Computed values

DFT (r2SCAN) gives the (100) surface plane of TiMn2Si (Fm-3m) a surface formation energy of 1.8 J/m². r2SCAN+rVV10 predicts that the (010) surface plane of Mg2(CH2O2N)(BO3) (Ama2) has a surface formation energy of 0.5 J/m². DFT (r2SCAN) gives the (11-20) surface plane of IrMnB (P-62m) a surface formation energy of 2.1 J/m². DFT (r2SCAN) gives the (10-2) surface plane of Al5Ni3Be4O16 (P1) a surface formation energy of 1.9 J/m². DFT (r2SCAN) gives the (211) surface plane of Pd9Mn7 (I4/mmm) a surface formation energy of 1.8 J/m². r2SCAN+rVV10 predicts that the (010) surface plane of Cu2GeSb2S6 (Cm) has a surface formation energy of 0.5 J/m². DFT (r2SCAN) gives the (010) surface plane of Ba2SiTe4 (P2_1/m) a surface formation energy of 0.2 J/m². DFT (r2SCAN) gives the (01-11) surface plane of V2TiN3 (P-3m1) a surface formation energy of 2.1 J/m². r2SCAN+rVV10 predicts that the (114) surface plane of chalcopyrite ZnGeSb2 (I-42d) has a surface formation energy of 0.7 J/m². DFT (r2SCAN) predicts that the (10-1) surface of Be2GaAl5Si2N10 (P21) has a surface formation energy of 2.0 J/m². r2SCAN+rVV10 predicts that the (001) surface plane of Bi15Mn7Ca38N15 (P4/mmm) (remark: may be polar) has a surface formation energy of 1.1 J/m². DFT (PBEsol) gives the (001) surface plane of Z-phase TaCrN (without spin polarization) a surface formation energy of 1.2 J/m².